First-principles data

formula & space group & case & theory & remark & isotropic hyperfine parameter a for ²⁷Al [MHz] & ²⁷Al anisotropic hyperfine constant b (A∥ = a + 2b) [MHz] \\
\hline
alpha-Al2O3 & R-3c & Ag on Al's site, charge 0, spin 1, about C3 symmetry, nucleus: Al with 6 O at 1.86 to 1.99 Å, 2.72 Å from the atom with the most spin & HSE06 & the isotropic part lacks core polarization & -4.71 & 0.46 \\
wurtzite AlN & P63mc & S on N's site next to a vacancy of Al, charge 0, spin 1, about Cs symmetry, nucleus: Al with 3 N at 1.86 to 1.87 Å and 1 S at 2.25 Å, 3.83 Å from the atom with the most spin, mean of 2 alike & PBEsol on HSE06 geometries & the isotropic part lacks core polarization & 1.98 & 1.00 \\